DFT results

According to GGA-PBEsol, TiWN2 (P-6m2, No. 187) has a cell length a of 2.843 Å, a lattice parameter c of 5.572 Å, a volumetric mass density of 11.05 g/cc and a mean nearest-neighbour distance of 2.140 Å.